{"compound": "amorphous InGaZnO4 of low density (5.53 g/cm³)", "system": "O atom (bonded to 1 In, 1 Ga and 1 Zn; to 1 In, 1 Ga and 2 Zn without the defect; 1.64 Å from the defect) at interstitial H (charge +1; as a hydroxyl; nearest metals Zn at 2.4 Å, Zn at 2.5 Å, Zn at 2.7 Å, In at 3.1 Å and Ga at 3.4 Å)", "method": "HSE06 on r2SCAN geometries", "remark": "such values missed their lab check; a learned potential made the glass; includes a lasting rearrangement of the glass; the sign means little, as η is near 1", "¹⁷O C_Q [MHz]": -3.09}
{"compound": "D024 Pt3Hf", "space_group": "P6_3/mmc", "system": "structure optimized with r2SCAN", "method": "PBEsol + Boltzmann transport with a constant mean free path", "remark": "the same calculation in r2SCAN missed its lab check", "Hall carrier density at 295 K from the absolute value of the average Hall coefficient [×10²² cm⁻³]": 0.800, "μH/λ at 295 K (mean free path λ in nm) [cm2/V·s]": 1.02}
{"compound": "reaction of H3PO4 with the yttrium silicate model compound Y(OH)2(H2O)-OSi(OH)3 to break the Y–O bond under aqueous conditions", "system": "1 M etchant, 3 more waters treated explicitly, bond from the metal to the incoming group forms first", "method": "ωB97M-V/SMD//B3LYP-D4", "remark": "this method missed its lab check; in ωB97M-V/SMD it lies below a neighboring minimum, so is no barrier from that side; includes the metal's uptake of water; the metal may hold too few waters; forms with a further bridge, which can be much lower, were left out", "Gibbs free energy of TS3 (Y-O bond cleavage) relative to the separated reactants at 25 °C [kJ mol⁻¹]": -106.4}
{"compound": "β-Si3N4(0001) slab terminated by 6.0 NH2 and 6.0 NH per square nanometer of surface", "system": "F atom (bonded to Ti; one of 2 alike) of intact adsorbed TiF4, adsorbate coverage of 0.67 per nm²", "method": "r2SCAN ΔSCF on r2SCAN+rVV10 geometries", "remark": "not checked against measurements", "F 1s binding energy shift relative to F bonded to Ti in gas-phase TiF4 [eV]": -4.06, "F 1s initial-state shift vs. Ti-bound F in TiF4(g) [eV]": -2.67, "final-state term of ΔBE(F 1s) vs. gas-phase TiF4 (reference F bonded to Ti) [eV]": -1.39}